crystal & case & theory & remark & Bader charge of the reacting Si atom at the transition state [e] & Bader charge of the reacting C atom at the transition state [e] & Bader charge of the reacting H atom at the transition state [e] \\
\hline
bare CoSi₂(111) with the surface stacking sequence Si/Co/Si & reaction Hf(NMe2)4 → C8H23HfN4* + H* (by C-H scission; Hf(NMe2)4 = tetrakis(dimethylamido)hafnium) at a full inhibitor layer of aniline (bound by aniline → C6H6N* + H*; 3.6 per nm²), less one molecule per cell,, simulation cell cross-section 1.10 nm² & r²SCAN+rVV10 & an unconfirmed saddle & 0.51 & 0.55 & -0.14 \\